Computed values

According to DFT (PBE), tetragonal double perovskite Sr$_{2}$IrCoO$_{6}$ has a volume of 12.4 Å³ per atom. According to r2SCAN meta-GGA, Ga5PAs4 [Cm] has a lattice constant a of 13.18 Å, a lattice constant b of 3.979 Å, a lattice constant c of 9.737 Å, a density of 5.077 g/cm³, a mean distance to the nearest neighbour of 2.417 Å and a β of the conventional cell of 119.5 °. At the DFT (PBEsol) level, δ′-Ti2N [I41/amd] (at 2.5 GPa) shows a change in volume of -1.284 %. According to PBE+U, GdB3O6 [C2/c] has an energy of formation of -3.16 eV per atom. According to DFT (PBE), NaLiTaNbS6 [R3] has a volume of 20.8 Å³ per atom. At the DFT (PBEsol) level, orthorhombic La$_{2}$YAl$_{3}$O$_{9}$ [Cmmm] (at 12 GPa) shows a longest distance from Y to its first shell of neighbours of 2.602 Å and a change in volume of -4.980 %. According to r2SCAN meta-GGA, orthorhombic ZrTiSi$_{2}$ [Pmn2$_{1}$] (-1.5% uniaxial strain along [010]) has a volume of 16.1 Å³ per atom. According to PET-MAD-S 1.6 (machine-learned potential), ThRu3Si2 [P6/mmm] has a volume of 16.3 Å³ per atom. At the DFT-LDA level, hexagonal NaNbSeS [P$\bar{6}$m2] (-2.25% uniaxial strain along [0001]) shows a hole mass (harmonic mean over directions) of 0.615 m_e, an energy relative to the unstrained cell of 3.864 meV/atom and a uniaxial stress, positive in tension of -2.842 GPa. According to HSE06 hybrid DFT, a two-dimensional (2D) nanosheet of MoS$_{3}$ (+0.5% biaxial strain in its plane) has a computed smallest direct gap of 1.428 eV. According to DFT (PBE), ZrO2 [Pca21] (+2% biaxial strain in the (100) plane) has a longest distance from O to its first shell of neighbours of 2.319 Å and a strain normal to the (100) plane of -1.327 %. According to DFT-LDA, LiHTaNbO6 [R3] (remark: doubtful) has a mean electron mass of 1.91 electron masses.